amorphous Ga2O3, O atom (bonded to 3 Ga; 3.90 Å from the defect) at interstitial H (charge -1; as H on metal; nearest metals Ga at 1.5 Å, Ga at 2.2 Å, Ga at 2.7 Å, Ga at 2.8 Å and Ga at 2.9 Å) by LAK on r2SCAN geometries (remark: such values missed their lab check; a learned potential made the glass; usually not the lowest form at this charge) → NQCC C_Q for ¹⁷O 3.06 MHz
hydroxylated anatase TiO2(001), with 4.7 terminal OH per nm², reaction (O)2Ti(NMe2)2* + H2O → (O)2Ti(NMe2)(OH)* + HNMe2 (co-reactant's ligand exchange; following O-H* + Ti(NMe2)4 → O-Ti(NMe2)3* + HNMe2 and then O-H* + O-Ti(NMe2)3* → (O)2Ti(NMe2)2* + HNMe2; the grafted Ti is bonded to two O of the surface), 1.28 nm² cell by transition-state theory on RPBE//r2SCAN+rVV10 (remark: r2SCAN+rVV10 missed its lab check on barriers; other bonds change too; the starting fragment isn't quite the equation's) → log10 of the rate constant in s⁻¹ from the adsorbed state at 100 °C 1.3, log10 of the rate constant in s⁻¹ from the adsorbed state at 200 °C 3.6, log10 of the rate constant in s⁻¹ from the adsorbed state at 300 °C 5.1, log10 of the rate constant in s⁻¹ from the adsorbed state at 400 °C 6.1
Ge (germanium), Au_Ge, at the measured lattice, charge -2, spin 1/2, about Cs symmetry, nucleus: Ge with 4 Ge at 2.45 to 2.46 Å, 2.45 Å from the atom with the most spin, mean of 2 alike by r2SCAN on HSE06 geometries (remark: sensitive to the k-mesh) → spin-up minus spin-down electron count in the atom's Voronoi cell 0.028 electrons
reaction Ir(MeCp)(cod)* → Ir(cod)* + (MeCp)* on Ir(211) precovered with 5.5 H per nm², 1.82 nm² cell, cod: 1,5-cyclooctadiene by harmonic transition-state theory on RPBE//rev-vdW-DF2 (remark: an adsorbate's ring lies on the surface, and has nearly left its metal; may be too fast, as any rise to the separated fragments isn't counted; the reactant is unbound in this method, so this means little) → log10(k1/s⁻¹), forward step, T = 200 °C 11.8, log10(k1/s⁻¹), forward step, T = 300 °C 11.9, log10(k1/s⁻¹), forward step, T = 400 °C 11.9
hydroxylated α-Al2O3(0001) slab carrying 15.3 bridging OH groups per square nanometer of surface, C atom (in a molecule with no bond to the surface; bonded to H and 2 C; one of 5 alike) of intact adsorbed benzaldehyde, adsorbed at an areal density of 0.73/nm² by HSE06 ΔSCF on r2SCAN+rVV10 geometries (remark: not checked against measurements; less sure, as electrons probably drifted into a level that the hole pulls down) → core-level C 1s binding-energy shift (relative to C bonded to H and 2 C in gaseous benzaldehyde, a mean over 5 such atoms) -1.07 eV
rutile stannic oxide, Co_Sn, charge +1, S = 1, approximately C2v symmetry by DD-PBE0 on HSE06 geometries (remark: the ground state is unsure) → total spin population on the Co atoms 0.99 electrons, total spin population on the O atoms 1.02 electrons, total spin population on the Sn atoms -0.02 electrons
S substituting for Co at the coincidence interface of Si-terminated CoSi2(111) with bcc Ta(110), substitution on the most open Co site at one solute atom per 1.22 nm², 5:8 surface-cell supercell, twisted 24.7°, Ta strained by 0.5% and -1.5% by r2SCAN meta-GGA (remark: not checked against measurements; an idealized interface, with no sites tried inside the Ta; the solute relaxes over 1 Å off that site) → E_seg vs. substitutional solute in bulk CoSi2 (E_seg < 0: segregation favored) -0.19 eV
zircon (ZrSiO4), Sb_Si by r2SCAN meta-GGA (remark: this charge state isn't settled) → Bader charge on Sb for defect charge state q = -3 1.34 e